{"formula": "gaseous S(NH2)2", "case": "name: diamidosulfur", "xc": "G0W0@ωB97X-D3(BJ)//ωB97X-D3(BJ)", "binding energy of occupied level 7 counted down from the HOMO, degenerate levels counted once [eV]": 17.7}
{"formula": "gaseous PI3", "case": "name: phosphorus triiodide", "xc": "G0W0@ωB97X-D3(BJ)//ωB97X-D3(BJ)", "binding energy of occupied level 7 counted down from the HOMO, degenerate levels counted once [eV]": 18.0}
{"formula": "gaseous NbOBr", "case": "name: bromooxoniobium", "xc": "G0W0@ωB97X-D3(BJ)//ωB97X-D3(BJ)", "remark": "not checked against measurements", "binding energy of occupied level 7 counted down from the HOMO, degenerate levels counted once [eV]": 12.6, "binding energy of occupied level 8 counted down from the HOMO, degenerate levels counted once [eV]": 12.7, "binding energy of occupied level 9 counted down from the HOMO, degenerate levels counted once [eV]": 12.9, "binding energy of occupied level 10 counted down from the HOMO, degenerate levels counted once [eV]": 23.1, "binding energy of occupied level 11 counted down from the HOMO, degenerate levels counted once [eV]": 27.2}
{"formula": "gaseous MoCl(OEt)", "case": "name: chloro(ethoxo)molybdenum", "xc": "G0W0@ωB97X-D3(BJ)//ωB97X-D3(BJ)", "remark": "not checked against measurements", "binding energy of occupied level 7 counted down from the HOMO, degenerate levels counted once [eV]": 11.2, "binding energy of occupied level 8 counted down from the HOMO, degenerate levels counted once [eV]": 11.3, "binding energy of occupied level 9 counted down from the HOMO, degenerate levels counted once [eV]": 11.4, "binding energy of occupied level 10 counted down from the HOMO, degenerate levels counted once [eV]": 11.7, "binding energy of occupied level 11 counted down from the HOMO, degenerate levels counted once [eV]": 12.0, "binding energy of occupied level 12 counted down from the HOMO, degenerate levels counted once [eV]": 12.2}
{"formula": "gaseous CuCp(OH)", "case": "name: (cyclopentadienyl)(hydroxo)copper", "xc": "G0W0@ωB97X-D3(BJ)//ωB97X-D3(BJ)", "remark": "not checked against measurements", "binding energy of occupied level 7 counted down from the HOMO, degenerate levels counted once [eV]": 10.6, "binding energy of occupied level 8 counted down from the HOMO, degenerate levels counted once [eV]": 11.3, "binding energy of occupied level 9 counted down from the HOMO, degenerate levels counted once [eV]": 11.4, "binding energy of occupied level 10 counted down from the HOMO, degenerate levels counted once [eV]": 11.7, "binding energy of occupied level 11 counted down from the HOMO, degenerate levels counted once [eV]": 11.9, "binding energy of occupied level 12 counted down from the HOMO, degenerate levels counted once [eV]": 12.2}
{"formula": "gaseous SeO2F", "case": "name: fluorodioxoselenium", "xc": "G0W0@ωB97X-D3(BJ)//ωB97X-D3(BJ)", "remark": "not checked against measurements", "binding energy of occupied level 7 counted down from the HOMO, degenerate levels counted once [eV]": 15.2, "binding energy of occupied level 8 counted down from the HOMO, degenerate levels counted once [eV]": 15.4, "binding energy of occupied level 9 counted down from the HOMO, degenerate levels counted once [eV]": 16.0, "binding energy of occupied level 10 counted down from the HOMO, degenerate levels counted once [eV]": 17.1, "binding energy of occupied level 11 counted down from the HOMO, degenerate levels counted once [eV]": 17.1, "binding energy of occupied level 12 counted down from the HOMO, degenerate levels counted once [eV]": 17.3}
{"formula": "gaseous FeCpCl(CO)", "case": "name: carbonylchloro(cyclopentadienyl)iron", "xc": "G0W0@ωB97X-D3(BJ)//ωB97X-D3(BJ)", "remark": "not checked against measurements; a ground state's spin is unsure", "binding energy of occupied level 7 counted down from the HOMO, degenerate levels counted once [eV]": 10.0, "binding energy of occupied level 8 counted down from the HOMO, degenerate levels counted once [eV]": 10.0, "binding energy of occupied level 9 counted down from the HOMO, degenerate levels counted once [eV]": 10.2, "binding energy of occupied level 10 counted down from the HOMO, degenerate levels counted once [eV]": 10.3, "binding energy of occupied level 11 counted down from the HOMO, degenerate levels counted once [eV]": 10.3, "binding energy of occupied level 12 counted down from the HOMO, degenerate levels counted once [eV]": 10.4}
{"formula": "gaseous Co(EtCp)H", "case": "name: (ethylcyclopentadienyl)hydridocobalt", "xc": "G0W0@ωB97X-D3(BJ)//ωB97X-D3(BJ)", "remark": "not checked against measurements", "binding energy of occupied level 7 counted down from the HOMO, degenerate levels counted once [eV]": 10.0, "binding energy of occupied level 8 counted down from the HOMO, degenerate levels counted once [eV]": 11.8, "binding energy of occupied level 9 counted down from the HOMO, degenerate levels counted once [eV]": 12.2, "binding energy of occupied level 10 counted down from the HOMO, degenerate levels counted once [eV]": 12.2, "binding energy of occupied level 11 counted down from the HOMO, degenerate levels counted once [eV]": 12.2, "binding energy of occupied level 12 counted down from the HOMO, degenerate levels counted once [eV]": 12.3}
{"formula": "gaseous ZrF4(NHMe2)", "case": "name: (dimethylamine)tetrafluorozirconium", "xc": "G0W0@ωB97X-D3(BJ)//ωB97X-D3(BJ)", "remark": "not checked against measurements", "binding energy of occupied level 7 counted down from the HOMO, degenerate levels counted once [eV]": 15.0, "binding energy of occupied level 8 counted down from the HOMO, degenerate levels counted once [eV]": 15.0, "binding energy of occupied level 9 counted down from the HOMO, degenerate levels counted once [eV]": 15.2, "binding energy of occupied level 10 counted down from the HOMO, degenerate levels counted once [eV]": 15.6, "binding energy of occupied level 11 counted down from the HOMO, degenerate levels counted once [eV]": 16.5, "binding energy of occupied level 12 counted down from the HOMO, degenerate levels counted once [eV]": 17.1}
{"formula": "gaseous IrCp(vtms)(CO)", "case": "name: carbonyl(cyclopentadienyl)(vinyltrimethylsilane)iridium", "xc": "G0W0@ωB97X-D3(BJ)//ωB97X-D3(BJ)", "remark": "not checked against measurements", "binding energy of occupied level 7 counted down from the HOMO, degenerate levels counted once [eV]": 10.7, "binding energy of occupied level 8 counted down from the HOMO, degenerate levels counted once [eV]": 10.8, "binding energy of occupied level 9 counted down from the HOMO, degenerate levels counted once [eV]": 11.2, "binding energy of occupied level 10 counted down from the HOMO, degenerate levels counted once [eV]": 13.4, "binding energy of occupied level 11 counted down from the HOMO, degenerate levels counted once [eV]": 13.6, "binding energy of occupied level 12 counted down from the HOMO, degenerate levels counted once [eV]": 13.7}
{"formula": "gaseous Mo(CO)3(PF3)", "case": "name: tricarbonyl(trifluorophosphine)molybdenum", "xc": "G0W0@ωB97X-D3(BJ)//ωB97X-D3(BJ)", "remark": "not checked against measurements", "binding energy of occupied level 7 counted down from the HOMO, degenerate levels counted once [eV]": 15.7, "binding energy of occupied level 8 counted down from the HOMO, degenerate levels counted once [eV]": 15.9, "binding energy of occupied level 9 counted down from the HOMO, degenerate levels counted once [eV]": 16.1, "binding energy of occupied level 10 counted down from the HOMO, degenerate levels counted once [eV]": 16.1, "binding energy of occupied level 11 counted down from the HOMO, degenerate levels counted once [eV]": 17.3, "binding energy of occupied level 12 counted down from the HOMO, degenerate levels counted once [eV]": 18.1}
{"formula": "gaseous AlCl(SMe)", "case": "name: chloro(methanethiolato)aluminium", "xc": "G0W0@ωB97X-D3(BJ)//ωB97X-D3(BJ)", "remark": "not checked against measurements", "binding energy of occupied level 7 counted down from the HOMO, degenerate levels counted once [eV]": 14.0, "binding energy of occupied level 8 counted down from the HOMO, degenerate levels counted once [eV]": 14.4, "binding energy of occupied level 9 counted down from the HOMO, degenerate levels counted once [eV]": 15.2, "binding energy of occupied level 10 counted down from the HOMO, degenerate levels counted once [eV]": 15.4, "binding energy of occupied level 11 counted down from the HOMO, degenerate levels counted once [eV]": 20.5, "binding energy of occupied level 12 counted down from the HOMO, degenerate levels counted once [eV]": 24.2}
{"formula": "gaseous YCl2(NiPr2)", "case": "name: dichloro(diisopropylamido)yttrium", "xc": "G0W0@ωB97X-D3(BJ)//ωB97X-D3(BJ)", "remark": "not checked against measurements", "binding energy of occupied level 7 counted down from the HOMO, degenerate levels counted once [eV]": 12.0, "binding energy of occupied level 8 counted down from the HOMO, degenerate levels counted once [eV]": 12.3, "binding energy of occupied level 9 counted down from the HOMO, degenerate levels counted once [eV]": 12.7, "binding energy of occupied level 10 counted down from the HOMO, degenerate levels counted once [eV]": 13.2, "binding energy of occupied level 11 counted down from the HOMO, degenerate levels counted once [eV]": 13.4, "binding energy of occupied level 12 counted down from the HOMO, degenerate levels counted once [eV]": 14.4}
{"formula": "gaseous Mo(tBu)Cl5", "case": "name: (tert-butyl)pentachloromolybdenum", "xc": "G0W0@ωB97X-D3(BJ)//ωB97X-D3(BJ)", "remark": "not checked against measurements", "binding energy of occupied level 7 counted down from the HOMO, degenerate levels counted once [eV]": 12.3, "binding energy of occupied level 8 counted down from the HOMO, degenerate levels counted once [eV]": 12.5, "binding energy of occupied level 9 counted down from the HOMO, degenerate levels counted once [eV]": 12.9, "binding energy of occupied level 10 counted down from the HOMO, degenerate levels counted once [eV]": 13.3, "binding energy of occupied level 11 counted down from the HOMO, degenerate levels counted once [eV]": 13.4, "binding energy of occupied level 12 counted down from the HOMO, degenerate levels counted once [eV]": 13.6}
{"formula": "gaseous MnBr(CO)", "case": "name: bromo(carbonyl)manganese", "xc": "G0W0@ωB97X-D3(BJ)//ωB97X-D3(BJ)", "remark": "not checked against measurements", "binding energy of occupied level 7 counted down from the HOMO, degenerate levels counted once [eV]": 11.3, "binding energy of occupied level 8 counted down from the HOMO, degenerate levels counted once [eV]": 11.5, "binding energy of occupied level 9 counted down from the HOMO, degenerate levels counted once [eV]": 11.6, "binding energy of occupied level 10 counted down from the HOMO, degenerate levels counted once [eV]": 12.1, "binding energy of occupied level 11 counted down from the HOMO, degenerate levels counted once [eV]": 12.2, "binding energy of occupied level 12 counted down from the HOMO, degenerate levels counted once [eV]": 15.7}
{"formula": "gaseous Ir(acac)(C4H6)", "case": "name: (acetylacetonato)(butadiene)iridium", "xc": "G0W0@ωB97X-D3(BJ)//ωB97X-D3(BJ)", "remark": "not checked against measurements", "binding energy of occupied level 7 counted down from the HOMO, degenerate levels counted once [eV]": 12.0, "binding energy of occupied level 8 counted down from the HOMO, degenerate levels counted once [eV]": 12.5, "binding energy of occupied level 9 counted down from the HOMO, degenerate levels counted once [eV]": 12.9, "binding energy of occupied level 10 counted down from the HOMO, degenerate levels counted once [eV]": 13.2, "binding energy of occupied level 11 counted down from the HOMO, degenerate levels counted once [eV]": 13.3, "binding energy of occupied level 12 counted down from the HOMO, degenerate levels counted once [eV]": 13.7}